Computed values

1. nickel zirconium fluoride NiZrF$_6$ [R$\bar{3}$], V$_\text{Ni}^{0}$ center, 32-atom cell: PBEsol+SOC (remark: doubtful) total magnetic moment per cell 7.912 μ_B, maximum site-projected spin moment 1.939 μ_B
2. tin sulfide SnS$_2$ [R$\bar{3}$m], Rh$_\text{Sn}$ center (site 2 of 2), 1 in 12: optB86b-vdW total magnetic moment per cell 1 μ_B, maximum site-projected spin moment 0.156 μ_B
3. Ba3Hf2ZrO9 [P-3m1], neutral Ba vacancy (site 2 of 2), 45-atom cell: GGA-PBEsol total magnetic moment per cell 1.993 μ_B, maximum site-projected spin moment 0.100 μ_B
4. AgC$_2$N$_3$ [Pnma], Mg$_\text{Ag}$ center, 1 in 8: r²SCAN+rVV10 (remark: doubtful: it relaxed to a cell whose proportions differ from the given one's by over 8%) total magnetic moment per cell 1 μ_B, maximum site-projected spin moment 0.056 μ_B
5. indium gallium aluminum arsenide InGa$_4$Al$_2$As$_7$ [R3m], V$_\text{As}^{0}$ center (site 3 of 7), 42-atom cell: r²SCAN+D3(BJ)-ATM (remark: doubtful: the moment doesn't fit the electron count, so bands are partly filled on this k-mesh) total magnetic moment per cell 0.875 μ_B, maximum site-projected spin moment 0.096 μ_B
6. Al$_5$P$_2$Sb$_3$ [I$\bar{4}$m2], V$_\text{Al}^{0}$ center (site 2 of 3), 50-atom cell: GGA-PBEsol total magnetic moment per cell 0.962 μ_B, maximum site-projected spin moment 0.069 μ_B
7. w-BN [P63mc], Cu substituting for B, 1 in 24: r²SCAN-L total magnetic moment per cell 2 μ_B, maximum site-projected spin moment 0.715 μ_B
8. barium molybdenum oxide BaMoO$_4$ [C2/c], Ca$_\text{Mo}$ center, 1 in 4: DFT-LDA total magnetic moment per cell 4 μ_B, maximum site-projected spin moment 0.915 μ_B
9. rubidium palladium hydride Rb$_2$PdH$_6$ [Fm$\bar{3}$m], Rb$_\text{i}^{0}$ center, 36-atom cell: HSE (remark: doubtful) total magnetic moment per cell 0.250 μ_B, maximum site-projected spin moment 0.021 μ_B
10. MoLi$_3$O$_3$F$_3$ [R3], V$_\text{Li}^{0}$ center (site 2 of 3), 40-atom cell: GGA-PBEsol total magnetic moment per cell 1 μ_B, maximum site-projected spin moment 0.140 μ_B
11. Heusler GaCo$_2$V, Ir$_\text{Co}$ center, 6.25% Ir: r²SCAN total magnetic moment per cell 16 μ_B, maximum site-projected spin moment 1.207 μ_B
12. Zn$_2$CuP$_2$O$_8$ [P$\bar{1}$], V$_\text{O}^{0}$ center (site 3 of 4), 26-atom cell: GGA-PBEsol total magnetic moment per cell 2 μ_B, maximum site-projected spin moment 0.617 μ_B
13. w-AlN, Ir$_\text{Al}$ center, 1 in 24: PBEsol+SOC total magnetic moment per cell 1.962 μ_B, maximum absolute local orbital moment 0.263 μ_B
14. K$_3$NO$_3$ [I4cm], Sr$_\text{K}$ center (6-fold site), 16.7% Sr: r²SCAN total magnetic moment per cell 1 μ_B, maximum site-projected spin moment 0.199 μ_B
15. intermetallic Fe$_{15}$Ni [Pm$\bar{3}$m], V$_\text{Fe}^{0}$ center (site 4 of 4), 32-atom cell: GGA-PBEsol (remark: doubtful) total magnetic moment per cell 66.1 μ_B
16. scandium indium fluoride Sc$_2$InF$_7$ [Cmmm], Zr$_\text{Sc}$ center, 1 in 8: GGA-PBEsol total magnetic moment per cell 0.995 μ_B, maximum site-projected spin moment 0.246 μ_B